{"compound": "RbHgCrF6", "space_group": "Imma", "method": "PBE+U", "net magnetization [μ_B/atom]": 0.00}